crystal & case & theory & remark & result \\
\hline
a-Si$_3$N$_4$ with an areal density of 4.3 per nm² for NH$_2$ and 4.3 per nm² for NH & bis(ethylcyclopentadienyl)ruthenium adsorbed on a full inhibitor layer of 1,2,4-triazole (bound by triazole + NH2* → C2H2N3* + NH3; 3.4 per nm²), 1.16 nm² cell & transition-state theory on optB88-vdW//r²SCAN+rVV10 & not checked against measurements; one patch of a glass that a learned potential made; the slab has a lower form; with estimated vibrations & activation energy for molecular desorption from the Arrhenius equation at 250 °C 0.98 eV; 150 °C rate constant for desorption as the intact molecule, as log10(k/s⁻¹) 6.6; 250 °C rate constant for desorption as the intact molecule, as log10(k/s⁻¹) 8.8; 350 °C rate constant for desorption as the intact molecule, as log10(k/s⁻¹) 10.3 \\
amorphous WO$_3$, OH coverage 4.1 nm⁻² (native WOx model) & acetic acid adsorbed, 1.46 nm² cell & transition-state theory on HSE06-D3(BJ)//r²SCAN+rVV10 & not checked against measurements; one patch of a glass that a learned potential made & activation energy for molecular desorption from the Arrhenius equation at 250 °C 0.88 eV; 150 °C rate constant for desorption as the intact molecule, as log10(k/s⁻¹) 7.1; 250 °C rate constant for desorption as the intact molecule, as log10(k/s⁻¹) 9.2; 350 °C rate constant for desorption as the intact molecule, as log10(k/s⁻¹) 10.5; 450 °C rate constant for desorption as the intact molecule, as log10(k/s⁻¹) 11.5 \\